Computed values

r2SCAN+rVV10 predicts that a C atom (in C8H8O2Ru; bonded to H, 2 C and Ru; C-C 1.41 to 1.45 Å, C-Ru 2.19 Å; one of 2 alike) of the adsorbed product of the step Ru(chd)(CO)3 → Ru(chd)(CO)2* + CO (chd = 1,3-cyclohexadiene) on hydroxylated α-Al₂O₃(0001) slab carrying 15.3 bridging OH groups per square nanometer of surface (at a coverage of 0.73/nm²) (remark: the product may have lower forms) has a bond length C-H of 1.08 Å and a height above the adsorbate-free surface's top heavy atom of 3.7 Å. rev-vdW-DF2 predicts that Hf in place of one Nb atom 4.6 Å below the Nb(110) surface has a height of Hf above the clean surface's top atoms of -4.54 Å, a displacement of Hf from the lattice site of 0.04 Å, a distance from Hf to the nearest Nb of 2.90 Å, a Bader charge of Hf of 0.63 e and a largest displacement of a host atom of 0.09 Å. HSE06 on r2SCAN geometries gives an In atom (neighbours O at 2.03, 2.08, 2.09 and 2.54 Å; nearest metal Ga at 3.05 Å; 1.94 Å from the defect) with the most spin in its sphere at an O vacancy (charge +1; the missing O was bonded to 2 In and 2 Zn; nearest metals In at 1.9 Å, Zn at 2.2 Å, In at 2.3 Å, Zn at 2.6 Å and In at 3.4 Å) in amorphous In-Ga-Zn oxide (In:Ga:Zn = 4:2:3) (remark: a learned potential made the glass; this form is never the stable one in HSE06) a net s spin on the atom (in its PAW sphere) of 0.093 electrons, a net p spin on the atom (in its PAW sphere) of 0.072 electrons and a net d spin on the atom (in its PAW sphere) of 0.007 electrons. r2SCAN + T-matrix and Boltzmann transport predicts that Li on Si's site in 4H-SiC [P63mc] (4H polytype, quasi-cubic (k) Si site, charge -3, no free-carrier scattering, 1e20 defects/cm³, averaged over directions) (remark: this method missed its lab check on dopants that give free carriers; the defect's scattering is probably a little low) has a lattice thermal conductivity at 300 K (free paths limited by boundaries to 20 nm) of 26.9 W/(m K), a lattice thermal conductivity at 300 K (free paths limited by boundaries to 100 nm) of 64.4 W/(m K) and a lattice thermal conductivity at 300 K (free paths limited by boundaries to 1000 nm) of 140 W/(m K). CCSD(T)//ωB97X-D3(BJ) gives the gas-phase dissociative electron attachment e⁻ + dmbd → CH3C(CH2)C(CH)CH3 + H⁻ (parent molecule: 2,3-dimethyl-1,3-butadiene) (remark: not checked against measurements) a thermochemical threshold energy at 0 K of 4.03 eV. ωB97X-D3(BJ) gives gaseous Ir(acac)(chd) (name: (acetylacetonato)(1,3-cyclohexadiene)iridium) a Ir-O distance (center to ligand) of 2.051 Å, a shortest Ir-C distance (center to ligand) of 2.069 Å, a longest Ir-C distance (center to ligand) of 2.101 Å, a O-Ir-O angle of 88 degrees and a O-Ir-chd angle of 136 degrees. rev-vdW-DF2//r2SCAN+rVV10 predicts that the reaction Ru(PhEt)(Et-chd) → Ru(PhEt)* + Et-chd* (Ru(PhEt)(Et-chd) = (1-ethyl-1,4-cyclohexadiene)(ethylbenzene)ruthenium) at a full inhibitor layer of 3-hexyne (bound by hexyne → C6H9* + ½ H2; 3.2 per nm²), less one molecule per cell, on bare Ru(0001) (1.57 nm² cell) (remark: not checked against measurements; from a constrained structure, not a true saddle) has a transition-state energy (relative to the separated reactants) of 4.24 eV, an activation barrier (from the adsorbed state) of 4.82 eV and a shift of the transition-state energy by the inhibitor (inhibited less uninhibited surface, each at its best site) of 5.90 eV. transition-state theory on HSE06-D3(BJ)//r2SCAN+rVV10 predicts that (dimethylamino)trimethylsilane adsorbed on Si(100)-(2×1):Cl with one Cl per dimer atom (1.18 nm² supercell) (remark: not checked against measurements) has a log10 of the rate constant of molecular desorption in s⁻¹ (150 °C) of 12.3. PBE0-D3(BJ)/SMD//B3LYP-D4 with no outer waters predicts that the aqueous conversion of [Ru(C6H5O7)(OH)(H2O)2]⁻ (octahedral, doublet, ligand bound by 1 alcohol O and 2 carboxyl O, protonated at carboxyl O) to [Ru(C6H4O7)(H2O)3]⁻ (octahedral, doublet, ligand bound by 1 alcohol O and 2 carboxyl O) (balanced by liquid water; ligand, in any protonation state: citrate) (remark: not checked against measurements) has a standard Gibbs energy change at 25 °C of 18.8 kJ/mol. r2SCAN+rVV10 predicts that the reaction O-H* + HfCp(NMe2)3 → O-Hf(C5H5)(NMe2)2* + HNMe2 (first ligand exchange) on OH-functionalized amorphous Ta₂O₅ (4.7 groups/nm²) (1.27 nm² supercell) (remark: this method missed its lab check on barriers; no saddle was found; one patch of a glass that a learned potential made; the barrier from the intact adsorbed state is unknown) has an activation barrier (from the start of the path) of 0.00 eV and an overall barrier (largest rise from any state to a later one, desorption included) of 1.00 eV. r2SCAN+rVV10 predicts that a (110) superlattice of perovskite SrTiO3 and CaHfO3 (1 and 1 cation planes in turn, stress-free, space group Ccc2) (remark: not checked against measurements) has an effective coordination number of Ca of 6.2, a largest displacement of Ca from its ideal site of 0.55 Å, a mean bond length of Hf of 2.068 Å, a shortest bond of Hf of 2.032 Å, an effective coordination number of Hf of 6 and a largest displacement of Hf from its ideal site of 0.10 Å. DFT-HSE06 predicts that the N_O–Ge_In center in bixbyite indium sesquioxide (charge +3, spin 1/2, on the In site with 6 O at a mean 2.19 Å, about C1 symmetry, nucleus: In with 6 O at 2.11 to 2.30 Å, 3.21 Å from the atom with the most spin) (remark: the isotropic part lacks core polarization) has a principal ¹¹⁵In hyperfine value (smallest in size) of 57.1 MHz, a principal ¹¹⁵In hyperfine value (middle in size) of 57.6 MHz and a principal ¹¹⁵In hyperfine value (largest in size) of 78.5 MHz. DFT-r2SCAN predicts that an O atom (bonded to 2 In and 1 Ga; 3.19 Å from the defect) at interstitial H (charge -1; as H on metal; nearest metals Ga at 1.7 Å, In at 2.0 Å, Ga at 3.3 Å, In at 3.3 Å and In at 3.4 Å) in amorphous In-Ga-O with In:Ga = 1:1 (remark: not checked against measurements; a learned potential made the glass; usually not the lowest form at this charge; without the cell's charged background, about 0.2 eV higher per unit of positive charge; with the core hole its sign may differ) has an initial-state O 1s binding-energy shift (relative to its element's mean in the defect-free film) of -0.29 eV and an initial-state O 1s binding-energy shift (relative to the same atom without the defect) of -0.12 eV. ωB97M-V//r2SCAN+rVV10 gives the reaction Ge2H6 → GeH2(GeH3)* + H* (opening one of the surface's Si-Ge bonds) on (2×1)-reconstructed Si₀.₅Ge₀.₅(100) with each dimer atom capped by one H (1.22 nm² supercell) (remark: r2SCAN+rVV10 missed its lab check on barriers; one random arrangement of the alloy) an activation barrier (from the adsorbed state) of 2.19 eV and a transition-state energy (relative to the separated reactants) of 1.69 eV. r2SCAN+rVV10 predicts that hydroxylated monoclinic HfO2(-111), with 2.3 terminal OH and 2.3 bridging OH per nm², after adsorbing 0.8 HCl per nm² (1.31 nm² cell) has a highest occupied level of the slab (relative to vacuum) of -6.91 eV and a lowest unoccupied level of the slab (relative to vacuum) of -2.39 eV. LAK on r2SCAN geometries gives an O atom (neighbours Ga at 1.98 Å (which has 4 O), In at 2.12 Å (5 O), Zn at 2.15 Å (5 O), In at 2.19 Å (6 O); 3.67 Å from the defect) at interstitial H (charge -1; as H on metal; nearest metals Ga at 1.8 Å, In at 2.0 Å, Zn at 2.5 Å, In at 3.1 Å and Ga at 3.2 Å) in amorphous indium gallium zinc oxide with an atomic ratio of In:Ga:Zn = 2:1:1 (remark: such values missed their lab check; a learned potential made the glass; usually not the lowest form at this charge; the sign means little, as η is near 1) a quadrupole coupling C_Q of ¹⁷O of 1.65 MHz and a field-gradient asymmetry η of 0.92. DFT-PBEsol predicts that Mg-substituted m-phase ZrO₂ (P21/c) with a Mg cation fraction of 3.12% and a compensating O-vacancy fraction of 1.56% (+2% biaxial strain relative to the polar phase's (111) plane, lowest-energy orientation for this phase, one Zr₃₁MgO₆₃ SQS cell) (remark: not checked against measurements) has a mean static permittivity (at fixed strain) of 21.6, a static permittivity normal to the film (at fixed strain, with its long axis at about 55° to the film's normal, its twofold axis at about 55° to the film's normal and the normal within its obtuse angle) of 21.9, a mean optical permittivity of 5.38, a lowest principal static permittivity (at fixed strain) of 18.5, a middle principal static permittivity (at fixed strain) of 22.9 and a highest principal static permittivity (at fixed strain) of 23.6. a collision-limit estimate on ωB97M-V//PBE0-D3(BJ) with Lindemann falloff predicts that the gas-phase reaction NHNH → NHN + H (remark: not checked against measurements) has a log10 of an upper bound on the rate constant in s⁻¹ (300 °C, in 100 Pa of N2) of -13.5. r2SCAN + Landauer transport gives F solute at the bcc Mo Σ13 (431)[-111] STGB (interstitial impurity, 0.99 impurity atoms per nm²) (remark: this method missed its lab check on pure metals' clean boundaries; may not be converged) a specific resistance added to the clean boundary's of 0.065 fΩ m², a specific resistance of 0.875 fΩ m², a mean electron reflection probability of 50.9 % and a Landauer conductance per area of 0.5819 ×10¹⁵ S/m². r2SCAN+rVV10//rev-vdW-DF2 gives adsorbed C atoms on the Si-terminated PtSi(011) facet (b < a < c setting) (surface cell area 1.58 nm²) (remark: not checked against measurements) a mean formation energy per adsorbate (0.6 per nm², against CH4(g) and H2(g)) of 3.51 eV, a mean formation energy per adsorbate (2.5 per nm², against CH4(g) and H2(g)) of 3.20 eV and a mean formation energy per adsorbate (5.1 per nm², against CH4(g) and H2(g)) of 3.18 eV. DFT-r2SCAN predicts that the 11 non-hydroxyl O atoms (those within 4 Å of the defect) at interstitial H (charge -1; as a hydroxyl; nearest metals Zn at 2.4 Å, In at 2.6 Å, In at 2.6 Å, Zn at 2.8 Å and In at 3.2 Å) in InGaZnO₄ in the amorphous phase (remark: not checked against measurements; a learned potential made the glass; it may ionize in a larger cell; metals trap two of the electrons, and in HSE06 such forms are almost never as stable as charge +1; includes a lasting rearrangement of the glass; without the cell's charged background, about 0.2 eV higher per unit of positive charge) has a mean initial-state O 1s binding-energy shift (relative to the same atoms without the defect) of -0.09 eV. B3LYP-D4/C-PCM predicts that transition state 3 in the aqueous-phase Ge–O scission of the GeO₂ model cluster Ge(OGeH₃)(OH)₂-OGeH₃ by HF (3 further explicit waters, etchant at 1 mol/L, associative path; at this point: Ge-O breaks) has a Ge-O distance (bond to the leaving group) of 2.633 Å and a magnitude of the imaginary frequency of 54 cm-1. DD-r2SCAN predicts that the point defect Hg_Ga in β-gallia (ground-state structure at each charge state q) (remark: not checked against measurements) has a relaxation volume (charge +1, Fermi level at the valence band top) of 9.2 Å³ and a relaxation volume (charge +1, Fermi level at the conduction band bottom) of 16.3 Å³. HSE06 on r2SCAN geometries gives an O atom (bonded to 2 In and 1 Zn; 2.97 Å from the defect) at interstitial H (charge -1; as H on metal; nearest metals In at 1.9 Å, In at 2.0 Å, Zn at 2.5 Å, Ga at 2.7 Å and Zn at 3.1 Å) in amorphous indium gallium zinc oxide with an atomic ratio of In:Ga:Zn = 2:2:1 (remark: such values missed their lab check; a learned potential made the glass; usually not the lowest form at this charge; includes a lasting rearrangement of the glass) a quadrupole coupling C_Q of ¹⁷O of 5.10 MHz. harmonic transition-state theory on optB88-vdW//rev-vdW-DF2 predicts that CHCHCHCHCHCHO(a) → CHCHCHCHCHCO(a) + H(a) on the Rh(111) facet (remark: the same calculation in rev-vdW-DF2 missed its lab check on barriers) has a log10 of the forward rate constant in s⁻¹ (200 °C) of 9.9, a log10 of the forward rate constant in s⁻¹ (300 °C) of 10.5, a log10 of the forward rate constant in s⁻¹ (400 °C) of 10.9 and a log10 of the backward rate constant in s⁻¹ (300 °C, per site at unit coverages) of 7.2. optB88-vdW//rev-vdW-DF2 predicts that the reaction HiPr-amd* → iPr-amd* + H* on Al/Co-terminated CoAl(110) (HiPr-amd: N,N'-diisopropylacetamidine, iPr-amd: N,N'-diisopropylacetamidinate) (remark: the same calculation in rev-vdW-DF2 missed its lab check) has an energy of the transition state relative to the gas-phase reactant of -0.97 eV. RPBE//rev-vdW-DF2 gives the reaction COH* → OH* + C* on Sc/Si-terminated ScSi(010) (axes c < a < b) (remark: the program warned about an electronic state; no saddle, as the path falls straight to the products) an energy of the proposed path's top above the adsorbed reactant of 0.00 eV. ωB97M-V//ωB97X-D3(BJ) predicts that the gas-phase dissociation PH2(NHMe)⁺ → PH(NHMe)⁺ + H (remark: not checked against measurements) has a dissociation energy at 0 K of 1.89 eV. HSE06 on r2SCAN geometries (VASP) predicts that Cd on B's site at the coherent twin boundary on (111) in BAs [F-43m] (a rotation twin, charge -1, relative to its site in the bulk on the polar fault's lower-energy side) (remark: not checked against measurements; uncertain by about 0.005 eV from the potential step across the fault) has a site energy (1.1 Å from the fault's middle towards the anion face, in hexagonal stacking) of -0.149 eV and a site energy (1.7 Å from the fault's middle towards the cation face, in cubic stacking) of -0.134 eV. optB86b-vdW on r2SCAN geometries predicts that the point defect Al_Zr in ZrB₂ (zirconium diboride) [P6/mmm] (chemical-potential range limited by precipitation of the pure elements or by vacancies forming spontaneously, without other compounds as competing phases) (remark: not checked against measurements; may not be converged with the cell's size) has a solution energy (Zr-rich, Al from bulk Al) of 3.54 eV and a solution energy (B-rich, Al from bulk Al) of 0.39 eV. LAK with a full core hole on r2SCAN geometries predicts that an O atom (neighbours Ga at 1.85 Å (which has 4 O), Zn at 1.94 Å (4 O), In at 2.06 Å (5 O)) in amorphous In-Ga-Zn oxide (In:Ga:Zn = 3:1:2) (defect-free, quenched sample 3, 1 eV broadening, energy scale calibrated to ZnO's measured peak) (remark: not checked against measurements; a learned potential made the glass) has a peak cross-section of the O K-edge absorption (1st of 3 peaks) of 0.96 Mb, a peak cross-section of the O K-edge absorption (2nd of 3 peaks) of 1.03 Mb and a peak cross-section of the O K-edge absorption (3rd of 3 peaks) of 0.40 Mb. RPBE//rev-vdW-DF2 predicts that SiOC(CH3)(CHC(CH3)(O)) adsorbed on Ru/Si-terminated CsCl-type RuSi(110) (remark: the same calculation in rev-vdW-DF2 missed its lab check) has a formation energy (against CH4(g), H2O(g), SiH4(g) and H2(g)) of 6.15 eV.